crystal; symmetry; case; method; result
SrCd3B8O16; P63; -; HSE06 hybrid DFT; calculated smallest direct band-gap energy Eg,dir 5.58 eV
Tl9GaTi3O12; P1; (001) surface; r2SCAN meta-GGA; surface energy 0.22 J/m^2
Nb2S3(0001); P6322; -; r2SCAN meta-GGA; surface energy 1.14 J/m^2
In15Ga16Sn2P31; R3m; non-spin-polarized; r²SCANh; enthalpy of formation -0.38 eV atom⁻¹
ordered Rb0.5Na0.25Li0.25CaI3; P21/c; -; r²SCAN+rVV10; "Wulff shape elongation 1.22; flatness of the minimum-surface-energy crystal shape 1.09; area fraction of the dominant facet family in the Wulff shape 20 %; ⟨γ⟩_Wulff 0.27 J/m^2; 5 nm particle formation energy -1.648 eV atom⁻¹; Wadell sphericity of the Wulff polyhedron 0.93"
Ca3Cr2O8; R-3c; -; r2SCAN meta-GGA; "largest local moment 0.75 μB; magnetisation μ0M 0.14 T; lowest energy among non-FM spin configurations, referenced to FM 2 meV per magnetic atom"
Hg3Ge23; Pm-3n; interstitial H (H_i); r²SCAN+rVV10, against HSE06's band edges; "donor ionisation energy (EC − ED) 0.19 eV; acceptor energy level EA measured from the top of the valence band 1.12 eV; depth of the deepest CTL from the closest band edge 0.19 eV; H⁺ interstitial formation energy at the valence band edge 1.01 eV"
ZnGaSbTe; Pmn21; -; G0W0 with spin-orbit coupling; calculated bandgap 1.35 eV
HfNb4C5; I4/mmm; -; DFT (PBEsol); enthalpy of formation -0.69 eV atom⁻¹
VMo2Si; P42/mmc; -; vdW-DF-cx; magnetic moment 0.00 Bohr magnetons per atom
TbZr2Te4; C2/m; (101) surface; PET-MAD; MLIP molecular adsorption energy of NH3 (MLIP-relaxed structures) -1.09 eV
LiCd2InS4; P2/m; -; HSE06+D3; V/N 22.4 Å³ per atom